First-principles data

[r2SCAN with half a core hole] amorphous indium-zinc oxide (1:1 In:Zn), O atom (neighbours Zn at 1.96 Å (which has 4 O), Zn at 1.98 Å (4 O), In at 2.09 Å (5 O), In at 2.28 Å (6 O)), sample 7, generated by quenching, no defect introduced, smeared by 1 eV, energy axis anchored to the peak position measured for ZnO (remark: such values missed their lab check; a learned potential made the glass): photon energy at which the O K-edge absorption cross section first reaches 0.25 Mb = 531.64 eV, O K-edge absorption centroid position in the 528–548 eV window = 538.66 eV, photon energy of the 1st of 2 absorption maxima at the oxygen K edge = 534.0 eV, O K-edge photoabsorption peak location (no. 2 of 2) = 538.2 eV